VFe2S4 (Pm) | PET-OMat-S (machine-learned potential) | bulk modulus 50 GPa
Fe$_2$Pd$_3$Pt$_3$ (#69) | DFT-LDA (remark: not the ground state) | bulk modulus 248 GPa
Ba$_2$MnB$_2$O$_6$ (#12) | PET-OMat-S (machine-learned potential) (remark: not the ground state) | bulk modulus 79 GPa
AgInBi (#216) | PET-OMAD-S (machine-learned potential) | bulk modulus 56 GPa
Sn$_2$Te (#11) | r2SCAN+rVV10 | bulk modulus 29 GPa
SnPbSi$_4$CGe$_5$ (#146) | PET-OMat-S (machine-learned potential) | bulk modulus 65 GPa
Al4SnSiTe2 (I-4) | SevenNet-0 (machine-learned potential) | bulk modulus 46 GPa
Cs$_2$PbZn$_2$S$_4$ (#12) | GGA-PBEsol | bulk modulus 31 GPa
GaAlS$_3$ (#161) | GGA-PBEsol | bulk modulus 101 GPa
HfPt4S4Se6 (Cm) | MACE-MPA-0+D3(BJ) (machine-learned potential) | bulk modulus 52 GPa
ordered Ba$_2$Mg$_{0.5}$Zn$_{0.5}$Bi$_2$ (#23) | PET-OMat-S (machine-learned potential) | bulk modulus 27 GPa
Ru$_4$Co$_4$NiRh$_3$ (#42) | MACE-MPA-0 (machine-learned potential) | bulk modulus 252 GPa
MoSeTe (#58) | rVV10 | bulk modulus 44 GPa
HfAuZn4 (P6/mmm) | GGA-PBEsol | bulk modulus 125 GPa
Ca$_4$NiO$_6$ (#167) | GGA-PBEsol | bulk modulus 122 GPa
ordered Mg$_{0.4}$Hg$_{0.2}$Zn$_{0.4}$Se (#119) | PET-MAD-S 1.6 (machine-learned potential) | bulk modulus 52 GPa
CoNiCu (#129) | PET-OMat-S (machine-learned potential) | bulk modulus 173 GPa
ordered InSe$_{0.5}$S$_{0.5}$ (#44) | rVV10 | bulk modulus 29 GPa
V$_3$C (#59) | GGA-PBEsol | bulk modulus 223 GPa
ScSb5Se6Te3 (Cm) | PET-OMAD-S+D3(BJ) (machine-learned potential) | bulk modulus 47 GPa
Ag$_4$SiSe$_4$ (#8) | GGA-PBEsol | bulk modulus 53 GPa
Be$_2$SnPbPAs$_3$ (#1) | MACE-MPA-0 (machine-learned potential) | bulk modulus 68 GPa
LiScI$_4$ (#12) | rVV10 | bulk modulus 18 GPa
Sc$_2$VAsO$_8$ (#119) | HSE06 hybrid DFT | bulk modulus 162 GPa
CsK2I3 (I4/mmm) | HSEsol | bulk modulus 11 GPa
Ag$_2$CdGeSe$_3$Te (#8) | PET-OMAD-S (machine-learned potential) | bulk modulus 49 GPa
ordered TaMo$_{0.75}$W$_{0.25}$N (#107) | PET-OMat-S (machine-learned potential) | bulk modulus 306 GPa
Lu$_4$Sc$_2$IrO$_{12}$ (#1) | MACE-MPA-0+D3(BJ) (machine-learned potential) | bulk modulus 159 GPa
Zr2Ti2PdAu (I-4m2) | PET-OMat-S (machine-learned potential) | bulk modulus 120 GPa
BeZn3HgTe5 (P1) | SevenNet-l3i5 (machine-learned potential) | bulk modulus 44 GPa
ordered Cd$_{0.2}$Hg$_{0.8}$S$_{0.4}$Se$_{0.6}$ (#119) | GGA-PBEsol | bulk modulus 55 GPa
CsRb$_2$Au$_3$Sb$_2$ (#166) | r2SCAN meta-GGA | bulk modulus 19 GPa